DFT results

NiFe (space group R-3m)
functional: PBEsol
a-axis length: 2.474 angstrom
cell length c: 12.20 angstrom
density: 8.820 g/cm^3
average nearest-neighbor distance: 2.474 angstrom
minimum interatomic distance: 2.474 angstrom
experiment: NiFe (tetrataenite, P4/mmm): density 8.275 g/cm³ (calculated from cell)

monoclinic ordered Mg0.125Zn0.875O (space group Pm), F atom occupying an O lattice site (site 3 of 8), 1 in 16
functional: PBE
a-axis length: 5.710 angstrom
unit-cell edge length b: 3.303 angstrom
cell length c: 10.65 angstrom
⟨d⟩ from the doped site to its 4 NNs: 2.198 angstrom
relative change in mean atomic volume: 1.974 %

monoclinic Cd2ZnTe3 (space group C2)
functional: PET-MAD-S 1.6+D3(BJ) (machine-learned potential)
volume: 32 Å³ per atom

ordered GaAs0.4Sb0.6, (100) film, about 8 Å thick ({110} on the underlying cubic axes), with P for the outermost As
functional: PBEsol
E_vac − E_CBM: 4.0 eV

orthorhombic CoNiCuAl3 (space group Amm2), (010) surface, 4.1 Å film
functional: PBEsol
surface energy per unit area: 1.8 J/m2

AsPNb2O8 (space group Pc)
functional: PBEsol
volume: 13 Å³ per atom

hexagonal ordered InGa0.5Al0.5O3 (space group P-6m2), neutral O vacancy defect (next to 3 Ga), 30-atom cell, from the pure elements
functional: PBEsol
E_form: 4.3 eV

rhombohedral bismuth (space group R-3m), (0001) surface, 11.6 Å film
functional: PET-OMAD-S (machine-learned potential)
surface energy per unit area: 0.3 J/m2
experiment: Bi (phase not stated): mean surface energy 0.5 J/m² (513 K)

cubic HfSn3C4 (space group P-43m)
functional: PET-OMat-S (machine-learned potential)
formation energy per atom: 0.5 eV/atom

monoclinic manganese tungstate (MnWO4) (space group P2/c), (001) surface, 7.5 Å film
functional: PBEsol
IP: 5.3 eV

trigonal NbW2Mo3C6 (space group P3m1)
functional: PBE
formation energy per atom: -0.2 eV/atom

cubic CaAg3 (space group Pm-3m)
functional: r2SCAN
incompressibility: 61 GPa

Cr3B4 (space group Immm), (100) surface, 5.8 Å film
functional: r2SCAN
remark: doubtful: it includes the strain energy of another functional's geometry
surface energy per unit area: 3.7 J/m2

Pt3PdSi4 (space group Pm)
functional: PBEsol
near-Fermi-level density of states (DOS, window half-width ≈ 0.4 eV): 0.257 states/eV per atom

trigonal ordered Ga0.75Al0.25As0.5Sb0.5 (space group P3m1), (11-20) surface, 6.3 Å film
functional: PBE
average nearest-neighbor distance: 2.521 angstrom
film thickness (nucleus to nucleus): 4.913 angstrom
minimum interatomic distance: 2.446 angstrom

SnGeSi2O8 (space group P1)
functional: PBE
effective mass of electrons: 0.68 m_e